{"formula": "monoclinic wolframite NbScO4(010) surface", "xc": "r2SCAN meta-GGA", "E_vac − E_CBM (semilocal DFT) [eV]": 3.22, "IE (semilocal DFT) [eV]": 7.28}
{"formula": "TbAsO4(100) surface", "sg": "I4_1/amd", "xc": "r2SCAN+rVV10", "remark": "4f levels left out", "E_vac − E_CBM (semilocal DFT) [eV]": 3.39, "IE (semilocal DFT) [eV]": 8.23}